Simulation summary

Compound; Symmetry; System; Method; Remark; Result
MoAl5; P6322; Ge substituting for Al (site 2 of 3), 1 in 30; DFT (r2SCAN); -; density of states within about 0.4 eV of the Fermi level 0.193 states/eV per atom
Ti2TaNbAl11Hg; #123; -; optB88-vdW; -; density of states within about 0.4 eV of the Fermi level 0.436 states/eV per atom
ZrS; #129; Mg replacing Zr, 5% Mg; DFT (PBEsol); -; density of states within about 0.4 eV of the Fermi level 0.552 states/eV per atom
YRu2Zn2C; #123; -; DFT (PBEsol); -; density of states within about 0.4 eV of the Fermi level 0.473 states/eV per atom
Mg5Pt6In; #71; -; DFT (r2SCAN); -; density of states within about 0.4 eV of the Fermi level 0.212 states/eV per atom
LaPdNiSb2; #129; neutral Ni-site vacancy, 30-atom cell; DFT (PBEsol); -; density of states within about 0.4 eV of the Fermi level 0.459 states/eV per atom
MnFe2Al; #216; neutral Al-on-Mn antisite, 32-atom cell; rMS-RPBEl; doubtful; "density of states within about 0.4 eV of the Fermi level 0.652 states/eV per atom; spin polarisation near the Fermi level -7.36 %; net spin moment of the cell 12.06 μB; largest spin moment on one atom 2.986 μB"
Pd2SeS3; P21; -; DFT (PBEsol); -; "density of states within about 0.4 eV of the Fermi level 0.183 states/eV per atom; shear modulus (Hill average) 23.03 GPa; Young's modulus (Hill average) 58.26 GPa; Poisson's ratio (Hill average) 0.265; longitudinal speed of sound in a polycrystal 3.599 km/s; transverse speed of sound in a polycrystal 2.036 km/s"
Fe4NiPt5Cu2; #139; -; DFT (PBEsol); -; "density of states within about 0.4 eV of the Fermi level 0.776 states/eV per atom; spin polarisation near the Fermi level -25.10 %; largest spin moment on one atom 2.779 μB; energy of mixing from Fe2Ni3Cu and Fe2Pt3Cu in the P4/mmm structure 4.589 meV/atom"
MgYSc4Se8; #160; Cl replacing Se (next to 1 Mg and 3 Sc), 1 in 16; r2SCAN+SOC; -; density of states within about 0.4 eV of the Fermi level 0.557 states/eV per atom
Ru3PtGa4; #166; Ge replacing Ga (14-fold site), 1 in 16; DFT (PBEsol); -; density of states within about 0.4 eV of the Fermi level 0.358 states/eV per atom
hexagonal Pd2Ge; P-62m; Bi substituting for Ge (site 1 of 2), 11.1% Bi; DFT (r2SCAN); -; density of states within about 0.4 eV of the Fermi level 0.208 states/eV per atom
LiNiH3; #166; -; WC; -; density of states within about 0.4 eV of the Fermi level 0.140 states/eV per atom
Zr3AlC2 MAX phase; -; -; vdW-DF3-opt1; -; density of states within about 0.4 eV of the Fermi level 0.318 states/eV per atom
TiMoAlN; #186; vanadium replacing Mo, 1 in 8; DFT (PBEsol); -; density of states within about 0.4 eV of the Fermi level 0.572 states/eV per atom
Co3TeO6; R3; Sr substituting for Co (site 3 of 3), 1 in 12; GAM; not the ground state; "density of states within about 0.4 eV of the Fermi level 0.731 states/eV per atom; spin polarisation near the Fermi level -98.34 %; net spin moment of the cell 33.02 μB; largest spin moment on one atom 2.626 μB"